Task: estimate the PET-OMat-S (machine-learned potential) result for a 2D slab of PtSe2 (uniaxial ΔL/L_0 = -2.4% along the in-plane direction orthogonal to a shortest lattice vector).
Answer: elastic strain energy 4.001 meV atom⁻¹ and uniaxial stress as force per unit width (positive for tension) -1.322 N/m

Task: estimate the rev-vdW-DF2 result for hexagonal GeSb4Te7 (P-3m1) (-1% equibiaxial strain in (0001)).
Answer: elastic strain energy 1.427 meV atom⁻¹ and average in-plane stress (σ_xx + σ_yy)/2 (tensile > 0) -0.729 GPa

Q: What does DFT-LDA give for Ti2ZrS3Se3 (P3m1) (+4.5% uniaxial strain along [1-100])?
A: The elastic strain energy is 13.49 meV atom⁻¹ and the uniaxial stress (tension positive) is 4.904 GPa.

Q: What does PET-OMat-S (machine-learned potential) give for Ba3HfTi2O9 (Pmm2) (+1.2% equibiaxial strain in (100))?
A: The elastic strain energy is 2.871 meV atom⁻¹ and the average in-plane stress (σ_xx + σ_yy)/2 (tensile > 0) is 2.694 GPa.

Task: estimate the PET-OMat-S (machine-learned potential) result for Mo4InSe8 (F-43m) (uniaxially strained by +1.5% along [110]).
Answer: elastic strain energy 1.126 meV atom⁻¹ and uniaxial stress (tension positive) 1.142 GPa

Q: What does PET-OMat-S (machine-learned potential) give for Sn3Ge4Si3 (R3m) (shear strain of +1.8% between the [1-100] and [0001] directions)?
A: The elastic strain energy is 0.832 meV atom⁻¹ and the shear stress σ_s is 0.561 GPa.

Q: What does GFN1-xTB (tight binding) give for Sn2SiGe3 (P3m1) (+1% equibiaxial strain in (0001))?
A: The elastic strain energy is 1.755 meV atom⁻¹ and the average in-plane stress (σ_xx + σ_yy)/2 (tensile > 0) is 1.084 GPa.

Q: What does PET-OMAD-S (machine-learned potential) give for In6N5P (P3m1) (+1.6% biaxial strain in the (0001) plane)?
A: The elastic strain energy is 5.261 meV atom⁻¹ and the average in-plane stress (σ_xx + σ_yy)/2 (tensile > 0) is 3.044 GPa.

Q: What does WC give for cubic SrF2 (Fm-3m) ((110) biaxial strain, ε_∥ = +1%, ε_⊥ = 0)?
A: The elastic strain energy is 1.712 meV atom⁻¹ and the average in-plane stress (σ_xx + σ_yy)/2 (tensile > 0) is 1.697 GPa.

Q: What does GGA-PBE give for AsTe (Fm-3m) (+0.5% biaxial strain in the (111) plane)?
A: The elastic strain energy is 0.109 meV atom⁻¹ and the average in-plane stress (σ_xx + σ_yy)/2 (tensile > 0) is 0.220 GPa.

Q: What does GFN1-xTB (tight binding) give for SnGe (I2_12_12_1) (-0.8% equibiaxial strain in (001))?
A: The elastic strain energy is 0.805 meV atom⁻¹ and the average in-plane stress (σ_xx + σ_yy)/2 (tensile > 0) is -0.630 GPa.

Task: estimate the PET-OMat-S (machine-learned potential) result for RuNiCu2 (Cm) (+1% equibiaxial strain in (100)).
Answer: elastic strain energy 2.592 meV atom⁻¹ and average in-plane stress (σ_xx + σ_yy)/2 (tensile > 0) 3.282 GPa

Q: What does rigid-ion Morse (force field) give for SnGeSi2O8 (P3) (+1.6% biaxial strain in the (0001) plane)?
A: The elastic strain energy is 3.489 meV atom⁻¹ and the average in-plane stress (σ_xx + σ_yy)/2 (tensile > 0) is 1.709 GPa.

Task: estimate the r2SCAN+D3(BJ) result for Bi2O3 (Fd-3m) (+1% equibiaxial strain in (111)).
Answer: elastic strain energy 0.554 meV atom⁻¹ and average in-plane stress (σ_xx + σ_yy)/2 (tensile > 0) 0.768 GPa

Task: estimate the MACE-MPA-0 (machine-learned potential) result for Zr5Te2Se2 (C2/m) (+2% equibiaxial strain in (100)).
Answer: elastic strain energy 6.138 meV atom⁻¹ and average in-plane stress (σ_xx + σ_yy)/2 (tensile > 0) 1.973 GPa

Q: What does PET-OMat-S (machine-learned potential) give for LaMnCo (Imma) (+1.5% biaxial strain in the (001) plane)?
A: The elastic strain energy is -0.203 meV atom⁻¹ and the average in-plane stress (σ_xx + σ_yy)/2 (tensile > 0) is -0.110 GPa.